| formula | functional | remark | total dielectric constant (electronic + ionic) |
|---|---|---|---|
| amorphous Ti56Zr44 oxide | r2SCAN | a learned potential made the glass | 28.199 |